When wolframite InO₄Ta (space group P2/c) (ion: H, by: interstitial, directions: 1) is calculated with a search for hops corrected in HSE06 (with a learned potential, which alone relaxed some or all structures), the HSE06 diffusion barrier for interstitial hydrogen along the most favourable path is 0.84 eV. We ran DFT-r2SCAN on anti-Ruddlesden-Popper Ca₄OSb₂ and found that its magnetic moment per atom is 0.00 μB per atom. We ran DFT-r2SCAN on the (0 1 0) surface of Ni₅RuSc₆ (space group Cmmm) and found that its r2SCAN-calculated energy of nondissociative adsorption of H₂S is -0.77 eV. When the (1 0 0) surface of AgInSe₄Sn (space group I-4) is calculated with HSE06, as a correction to r2SCAN+rVV10 (remark: about 0.5 eV less on a face of like energy), the IP (HSE06) is 6.91 eV and the depth of the HSE06 conduction band minimum below the vacuum level is 5.32 eV.